Simulation summary

C18H8N4O2 [C2/m, monoclinic], 1 GPa / optB86b-vdW (remark: doubtful) / mean electron effective mass 1.38 electron masses